We ran r2SCAN on IrCu<sub>72</sub>Si<sub>23</sub> in P-6m2, no. 187 and found that its D<sub>calc</sub> is 8.02 g/cm³, its decomposition energy (negative if stable) is 51 meV/atom, its atomisation energy per atom is 4.16 eV/atom and its density of states at the Fermi energy is 0.27 per eV per atom.